Calculated properties

* Mg8Pt2Si (Immm): r2SCAN meta-GGA plasma frequency 4.90 eV, rms Fermi velocity 6.98 ×10⁵ m/s, resistivity times mean free path 15.4 ×10⁻¹⁶ Ω m², lowest plasma frequency 4.43 eV, highest plasma frequency 5.53 eV, resistivity times mean free path along best axis 11.9 ×10⁻¹⁶ Ω m²
* La4Bi2O (I4/mmm): r2SCAN+rVV10 plasma frequency 2.73 eV, rms Fermi velocity 3.73 ×10⁵ m/s, resistivity times mean free path 26.7 ×10⁻¹⁶ Ω m², lowest plasma frequency 2.01 eV, highest plasma frequency 3.03 eV, resistivity times mean free path along best axis 23.3 ×10⁻¹⁶ Ω m²
* Nb2Ni2Zn (P4/mbm): r2SCAN meta-GGA plasma frequency 3.38 eV, rms Fermi velocity 2.81 ×10⁵ m/s, resistivity times mean free path 12.6 ×10⁻¹⁶ Ω m², lowest plasma frequency 3.25 eV, highest plasma frequency 3.62 eV, resistivity times mean free path along best axis 11.3 ×10⁻¹⁶ Ω m²
* LaInBi2 (P4/mmm): r2SCAN+rVV10 plasma frequency 4.51 eV, rms Fermi velocity 6.84 ×10⁵ m/s, resistivity times mean free path 18.2 ×10⁻¹⁶ Ω m², lowest plasma frequency 3.95 eV, highest plasma frequency 5.45 eV, resistivity times mean free path along best axis 12.2 ×10⁻¹⁶ Ω m²
* TiNi2Cu2 (Immm): r2SCAN meta-GGA plasma frequency 4.21 eV, rms Fermi velocity 3.69 ×10⁵ m/s, resistivity times mean free path 11.5 ×10⁻¹⁶ Ω m², lowest plasma frequency 3.68 eV, highest plasma frequency 4.58 eV, resistivity times mean free path along best axis 11.0 ×10⁻¹⁶ Ω m²
* WNi6Zn (P4/mmm): r2SCAN meta-GGA plasma frequency 2.19 eV, rms Fermi velocity 3.96 ×10⁵ m/s, resistivity times mean free path 45.4 ×10⁻¹⁶ Ω m², lowest plasma frequency 2.11 eV, highest plasma frequency 2.23 eV, resistivity times mean free path along best axis 44.7 ×10⁻¹⁶ Ω m²
* BiScTaO6 (P4_2nm): r2SCAN meta-GGA plasma frequency 2.04 eV, rms Fermi velocity 3.30 ×10⁵ m/s, resistivity times mean free path 39.2 ×10⁻¹⁶ Ω m², lowest plasma frequency 1.11 eV, highest plasma frequency 2.37 eV, resistivity times mean free path along best axis 28.9 ×10⁻¹⁶ Ω m²
* Sr3Pt3Zn2 (Cmcm): r2SCAN meta-GGA plasma frequency 2.97 eV, rms Fermi velocity 4.72 ×10⁵ m/s, resistivity times mean free path 28.0 ×10⁻¹⁶ Ω m², lowest plasma frequency 2.54 eV, highest plasma frequency 3.20 eV, resistivity times mean free path along best axis 22.7 ×10⁻¹⁶ Ω m²
* Y8C3OSe4 (R-3m): r2SCAN meta-GGA plasma frequency 3.43 eV, rms Fermi velocity 5.87 ×10⁵ m/s, resistivity times mean free path 25.6 ×10⁻¹⁶ Ω m², lowest plasma frequency 2.92 eV, highest plasma frequency 3.66 eV, resistivity times mean free path along best axis 23.3 ×10⁻¹⁶ Ω m²
* MoGe (P2_13): r2SCAN meta-GGA plasma frequency 3.65 eV, rms Fermi velocity 3.43 ×10⁵ m/s, resistivity times mean free path 13.0 ×10⁻¹⁶ Ω m²
* Sr2Ir3Al9 (C2/c): r2SCAN meta-GGA plasma frequency 3.13 eV, rms Fermi velocity 4.27 ×10⁵ m/s, resistivity times mean free path 23.1 ×10⁻¹⁶ Ω m², lowest plasma frequency 1.86 eV, highest plasma frequency 3.73 eV, resistivity times mean free path along best axis 17.6 ×10⁻¹⁶ Ω m²
* Y3Pt2Ga9 (Immm): r2SCAN meta-GGA plasma frequency 3.90 eV, rms Fermi velocity 6.13 ×10⁵ m/s, resistivity times mean free path 21.4 ×10⁻¹⁶ Ω m², lowest plasma frequency 2.76 eV, highest plasma frequency 4.51 eV, resistivity times mean free path along best axis 16.3 ×10⁻¹⁶ Ω m²
* InCr4S8 (F-43m): r2SCAN meta-GGA plasma frequency 0.67 eV, rms Fermi velocity 0.59 ×10⁵ m/s, resistivity times mean free path 68.4 ×10⁻¹⁶ Ω m², spin polarisation of current 100 %
* Sc2NiPt (Fm-3m): r2SCAN meta-GGA plasma frequency 6.17 eV, rms Fermi velocity 6.23 ×10⁵ m/s, resistivity times mean free path 8.31 ×10⁻¹⁶ Ω m²
* Mn2RhSi (I-4m2): r2SCAN meta-GGA plasma frequency 2.28 eV, rms Fermi velocity 2.26 ×10⁵ m/s, resistivity times mean free path 22.7 ×10⁻¹⁶ Ω m², lowest plasma frequency 2.28 eV, highest plasma frequency 2.29 eV, resistivity times mean free path along best axis 22.2 ×10⁻¹⁶ Ω m²
* Ag3ZnGa7 (C2/m): r2SCAN meta-GGA plasma frequency 6.17 eV, rms Fermi velocity 9.42 ×10⁵ m/s, resistivity times mean free path 12.8 ×10⁻¹⁶ Ω m², lowest plasma frequency 5.57 eV, highest plasma frequency 6.74 eV, resistivity times mean free path along best axis 11.1 ×10⁻¹⁶ Ω m²
* BaScF6 (R-3m): r2SCAN meta-GGA plasma frequency 1.10 eV, rms Fermi velocity 1.08 ×10⁵ m/s, resistivity times mean free path 51.8 ×10⁻¹⁶ Ω m², lowest plasma frequency 0.37 eV, highest plasma frequency 1.32 eV, resistivity times mean free path along best axis 36.7 ×10⁻¹⁶ Ω m²
* Ta2Nb4W (P-1): r2SCAN meta-GGA plasma frequency 6.77 eV, rms Fermi velocity 5.24 ×10⁵ m/s, resistivity times mean free path 6.22 ×10⁻¹⁶ Ω m², lowest plasma frequency 6.47 eV, highest plasma frequency 7.04 eV, resistivity times mean free path along best axis 5.91 ×10⁻¹⁶ Ω m²
* Ru2ZnSi (Fm-3m): r2SCAN meta-GGA plasma frequency 6.96 eV, rms Fermi velocity 5.35 ×10⁵ m/s, resistivity times mean free path 6.22 ×10⁻¹⁶ Ω m²
* Zr4O (Cmce): r2SCAN meta-GGA plasma frequency 3.03 eV, rms Fermi velocity 3.39 ×10⁵ m/s, resistivity times mean free path 19.0 ×10⁻¹⁶ Ω m², lowest plasma frequency 2.56 eV, highest plasma frequency 3.61 eV, resistivity times mean free path along best axis 13.2 ×10⁻¹⁶ Ω m²
* HfZr2IrAu2Al3 (Amm2): r2SCAN meta-GGA plasma frequency 2.72 eV, rms Fermi velocity 3.51 ×10⁵ m/s, resistivity times mean free path 26.2 ×10⁻¹⁶ Ω m², lowest plasma frequency 1.99 eV, highest plasma frequency 3.74 eV, resistivity times mean free path along best axis 13.0 ×10⁻¹⁶ Ω m²
* Ba2Ag3Ga5 (Ibam): r2SCAN meta-GGA plasma frequency 3.21 eV, rms Fermi velocity 4.76 ×10⁵ m/s, resistivity times mean free path 24.4 ×10⁻¹⁶ Ω m², lowest plasma frequency 2.61 eV, highest plasma frequency 3.84 eV, resistivity times mean free path along best axis 17.6 ×10⁻¹⁶ Ω m²
* Ba2InTeO6 (Fm-3m): r2SCAN meta-GGA plasma frequency 3.18 eV, rms Fermi velocity 7.51 ×10⁵ m/s, resistivity times mean free path 37.7 ×10⁻¹⁶ Ω m²
* YTi6Sn4 (R-3m): r2SCAN meta-GGA plasma frequency 2.48 eV, rms Fermi velocity 2.80 ×10⁵ m/s, resistivity times mean free path 24.3 ×10⁻¹⁶ Ω m², lowest plasma frequency 1.83 eV, highest plasma frequency 2.75 eV, resistivity times mean free path along best axis 20.5 ×10⁻¹⁶ Ω m²
* Ir6ZnGa5 (Cmmm): r2SCAN meta-GGA plasma frequency 5.12 eV, rms Fermi velocity 10.1 ×10⁵ m/s, resistivity times mean free path 21.2 ×10⁻¹⁶ Ω m², lowest plasma frequency 5.12 eV, highest plasma frequency 5.14 eV, resistivity times mean free path along best axis 21.1 ×10⁻¹⁶ Ω m²
* V6Fe7 (R-3m): r2SCAN meta-GGA plasma frequency 2.30 eV, rms Fermi velocity 1.74 ×10⁵ m/s, resistivity times mean free path 17.7 ×10⁻¹⁶ Ω m², lowest plasma frequency 2.16 eV, highest plasma frequency 2.37 eV, resistivity times mean free path along best axis 17.1 ×10⁻¹⁶ Ω m²
* TiNi4Zn5 (P4/mmm): r2SCAN meta-GGA plasma frequency 4.05 eV, rms Fermi velocity 4.17 ×10⁵ m/s, resistivity times mean free path 13.9 ×10⁻¹⁶ Ω m², lowest plasma frequency 3.91 eV, highest plasma frequency 4.31 eV, resistivity times mean free path along best axis 13.7 ×10⁻¹⁶ Ω m²
* BaIr2Al5 (Immm): r2SCAN meta-GGA plasma frequency 4.18 eV, rms Fermi velocity 5.97 ×10⁵ m/s, resistivity times mean free path 17.7 ×10⁻¹⁶ Ω m², lowest plasma frequency 2.98 eV, highest plasma frequency 5.31 eV, resistivity times mean free path along best axis 10.9 ×10⁻¹⁶ Ω m²
* Th5Pb3 (P6_3/mcm): r2SCAN meta-GGA plasma frequency 2.60 eV, rms Fermi velocity 3.78 ×10⁵ m/s, resistivity times mean free path 30.7 ×10⁻¹⁶ Ω m², lowest plasma frequency 2.21 eV, highest plasma frequency 3.24 eV, resistivity times mean free path along best axis 21.4 ×10⁻¹⁶ Ω m²
* HfNb2Sn (P4/mmm): r2SCAN meta-GGA plasma frequency 4.15 eV, rms Fermi velocity 4.44 ×10⁵ m/s, resistivity times mean free path 13.7 ×10⁻¹⁶ Ω m², lowest plasma frequency 4.14 eV, highest plasma frequency 4.18 eV, resistivity times mean free path along best axis 13.3 ×10⁻¹⁶ Ω m²
* Ca2NiPt3Ga4 (P-4m2): r2SCAN meta-GGA plasma frequency 4.23 eV, rms Fermi velocity 5.27 ×10⁵ m/s, resistivity times mean free path 15.5 ×10⁻¹⁶ Ω m², lowest plasma frequency 3.47 eV, highest plasma frequency 4.56 eV, resistivity times mean free path along best axis 12.7 ×10⁻¹⁶ Ω m²
* NaEuCoH6 (F-43m): r2SCAN meta-GGA plasma frequency 0.56 eV, rms Fermi velocity 0.98 ×10⁵ m/s, resistivity times mean free path 260 ×10⁻¹⁶ Ω m², spin polarisation of current 100 %